DFT-HSE06 gives tetragonal Cd<sub>2</sub>InVAs<sub>4</sub> [I-4, tetragonal] (remark: doubtful: the k-points may have missed a band edge, or a crossing of bands) a computed bandgap energy of 0.6 eV.
DFT-r2SCAN gives trigonal Pb<sub>3</sub>Sn<sub>3</sub>S<sub>2</sub>Se<sub>4</sub> [P-3m1, trigonal] (remark: doubtful: so small a gap may close between the k-points) a computed bandgap energy of 0.1 eV.
MN12-SX gives ThSi2-type YSi2 [I41/amd] (-0.5% biaxial strain in the (110) plane) a computed bandgap energy of 0.0 eV. In the lab, unstrained YSi2 (phase not stated) shows a band gap of 0 eV (metallic, no gap).
HSE12s predicts that trigonal Mn<sub>6</sub>Al<sub>2</sub>O [P-3m1, trigonal] has a computed bandgap energy of 0.0 eV.
DFT-HSE06 gives tetragonal CaCo<sub>2</sub>Si<sub>2</sub> [I4/mmm, tetragonal] a computed bandgap energy of 0.0 eV.
HSE06+D3(BJ) predicts that TaW3S5Te3 [P3m1] (-0.75% biaxial strain in the (0001) plane) has a computed bandgap energy of 0.0 eV.
DFT-HSE06 gives rhombohedral ordered AlP<sub>0.2</sub>As<sub>0.8</sub> [R-3m, rhombohedral] (+2.4% strain applied along the [0001] axis) a computed bandgap energy of 0.0 eV.
DFT-r2SCAN gives hexagonal SrAg<sub>3</sub>Al<sub>2</sub> [P6/mmm, hexagonal] (+1.5% strain applied along the [0001] axis) a computed bandgap energy of 0.0 eV.
DFT (LDA) predicts that orthorhombic K<sub>4</sub>Li<sub>2</sub>AlGaP<sub>4</sub> [I222, orthorhombic] has a computed bandgap energy of 1.5 eV.
DFT-r2SCAN predicts that monoclinic Zn<sub>2</sub>LaAuTe<sub>4</sub> [P2/m, monoclinic] (pressure: 1 GPa) has a computed bandgap energy of 0.0 eV.
r2SCAN+D3(BJ) gives C14H10N4O4 [P-1] (at 2 GPa) a computed bandgap energy of 2.8 eV.
HSE12 gives tetragonal MnPd<sub>8</sub> [I4/mmm, tetragonal] ((110) biaxial strain, ε<sub>∥</sub> = -1.5%, ε<sub>⊥</sub> = 0) a computed bandgap energy of 0.0 eV.